DFT results

| formula | case | method | remark | vacuum-referenced Y 3d5/2 core-level binding energy calibrated against one experimental peak [eV] |
|---|---|---|---|---|
| bare bixbyite Y2O3(111) | surface Y atom (bonded to 5 O; 0.8 Å below the surface's top heavy atom; one of 12 alike) | HSE06 ΔSCF on r2SCAN+rVV10 geometries | its lab check passed, but had no case like this; its calibration, in a metal, may not carry over; less sure for a transition metal in a compound | 160.91 |